DFT results

crystal; symmetry; case; functional; remark; result
bixbyite indium sesquioxide; Ia-3; Sb dopant on an In site (Sb_{In}), In site with S6 symmetry, charge state +2, free-carrier scattering neglected, defect concentration 1 × 10²⁰ cm⁻³; r2SCAN + T-matrix and Boltzmann transport; "this method missed its lab check on dopants that give free carriers; the defect's scattering is probably a little low"; "κ_ph at room temperature for a 20 nm phonon-boundary scattering length 3.63 W/(m K); κ_ph at room temperature for a 100 nm phonon-boundary scattering length 6.09 W/(m K); κ_ph at room temperature for a 1000 nm phonon-boundary scattering length 10.3 W/(m K)"
O2/IrAl(110) with mixed Al/Ir termination; -; -; rev-vdW-DF2; some starts fell apart, so it may be short-lived; "nearest surface Ir distance from adsorbate O 2.19 Å; nearest surface Al distance from adsorbate O 1.79 Å; length of the O–O bond in the adsorbed state 1.48 Å"
In-Ga-Zn oxide (amorphous, 4:2:3 metal atomic ratio); -; "Ga atom (neighbours O at 1.82, 1.84 and 1.86 Å; nearest metal Zn at 2.81 Å; 1.65 Å from the defect) with the most spin in its sphere at an O vacancy (charge +1; the missing O was bonded to 1 In, 1 Ga and 1 Zn; nearest metals Ga at 1.7 Å, In at 2.0 Å, Zn at 2.3 Å, In at 3.2 Å and Zn at 3.4 Å)"; LAK on r2SCAN geometries; "a learned potential made the glass; this form is never the stable one in HSE06"; "s-channel spin population in the atom's projector augmented-wave sphere 0.059 electrons; p-electron spin moment of the atom within its PAW sphere 0.090 electrons; d-orbital spin population in the atom's PAW sphere 0.008 electrons"
O interstitial in amorphous In-Ga-Zn-O (In:Ga:Zn = 1:3:6); -; site that at defect charge 0 hosts a peroxo group, with two O–Zn bonds of 1.96 and 1.98 Å from one O and two of 2.01 and 2.07 Å from the other; HSE06 (relaxed in HSE06); "a learned potential made the glass; not checked against measurements, and a related check on crystals missed; the RPA puts such levels lower in energy; one site in one model; includes a lasting rearrangement of the glass"; E_CBM - E(0/2−) 1.17 eV
amorphous Al2O3/amorphous InGaZnO4 heterostructure; -; "In atom (bonded to 6 O at 2.10 to 2.37 Å; 2.9 Å from the defect's centre; 0.6 Å into the amorphous Al2O3 from the interface) at an O vacancy with added N (charge +2; spin moment 1 μB; 2.5 Å into the amorphous Al2O3 from the interface) in a stack"; r2SCAN ΔSCF on HSE06 geometries; "atoms' shifts narrowly missed their lab check; one small model of the interface; the mean of any spin-split line; includes a wider rearrangement of the stack; atoms move off their sites"; change in the same atom's In 3d binding energy on introducing the defect 0.73 eV
pristine Ru(0001); -; "reaction [C2H3O2]* + HfCp(NMe2)3 → NMe2* + [C2H3O2]Hf(C5H5)(NMe2)2* (HfCp(NMe2)3 = (cyclopentadienyl)tris(dimethylamido)hafnium) at a full inhibitor layer of acetic acid (bound by AcOH → C2H3O2* + ½ H2; 7.6 per nm²), less one molecule per cell,, cell footprint 1.57 nm²"; r2SCAN+rVV10; "not checked against measurements; from a constrained structure, not a true saddle"; "E_TS − E(separated reactants) 3.15 eV; E_TS − E_IS, with the adsorbed state as initial state (IS) 3.81 eV"
C11b-phase MoSi2 bicrystal boundary of symmetric tilt type, with grain boundary plane (334) and rotation axis [1-10]; -; -; RPBE; not checked against measurements; interfacial energy of the grain boundary 1.933 J/m2
gaseous Ru(Me-amd)(CO)2; -; name: dicarbonyl(N,N'-dimethylacetamidinato)ruthenium; ωB97X-D3(BJ); -; "Hirshfeld partial charge on ruthenium 0.36 e; Hirshfeld charge on the N,N'-dimethylacetamidinato ligand -0.16 e; stockholder (Hirshfeld) charge on each carbon monoxide ligand -0.10 e; Ru Hirshfeld spin population 0.99; Hirshfeld spin population on the N,N'-dimethylacetamidinato ligand 0.02; Hirshfeld spin population per carbonyl ligand -0.01"
wurtzite AlN with Ca on 16.7% of the cation sites and Si on 16.7% of the cation sites; -; (0001) film at +3% biaxial strain, one quasi-random Al32Ca8Si8N48 cell; DFT (PBEsol); the same calculation in r2SCAN+rVV10 missed its lab check; "ε_xx^∞ (x ⊥ c) 4.99; ε_∞,∥ 5.07"
gas-phase reaction Ga(CH2SiMe3)Cl2 → GaCl2 + CH2SiMe3; -; -; a collision-limit estimate on PBE0-D3(BJ); not checked against measurements; "upper limit of log10 k∞ (k∞ in s⁻¹) at 200 °C -14.9; upper limit of log10 k∞ (k∞ in s⁻¹) at 300 °C -8.8; upper limit of log10 k∞ (k∞ in s⁻¹) at 400 °C -4.6"
In-Ga-Zn oxide (amorphous, 1:1:2 metal atomic ratio); -; "O atom (bonded to 2 In, 1 Ga and 1 Zn; 2.88 Å from the defect) at interstitial H (charge -1; as a hydroxyl; nearest metals Zn at 2.3 Å, Zn at 2.3 Å, Ga at 2.5 Å, Ga at 2.8 Å and In at 3.0 Å)"; r2SCAN meta-GGA; "such values missed their lab check; a learned potential made the glass; metals trap two of the electrons, and in HSE06 such forms are almost never as stable as charge +1"; "¹⁷O quadrupole coupling constant (C_Q) 3.29 MHz; quadrupole asymmetry parameter η 0.38"
low-density amorphous InGaZnO4 (5.53 g/cm³); -; "Zn atom (bonded to 5 O; to 4 O without the defect; 3.63 Å from the defect) at interstitial H (charge -1; as H on metal; nearest metals Zn at 1.7 Å, Ga at 1.8 Å, Zn at 2.2 Å, Ga at 2.9 Å and Ga at 3.1 Å)"; r2SCAN meta-GGA; "not checked against measurements; a learned potential made the glass; usually not the lowest form at this charge; without the cell's charged background, about 0.2 eV higher per unit of positive charge; with the core hole its sign may differ"; "Zn 1s binding energy shift in the initial-state approximation, relative to the Zn mean in the pristine film 0.00 eV; initial-state ΔBE(Zn 1s) vs. the same atom without the defect -0.14 eV"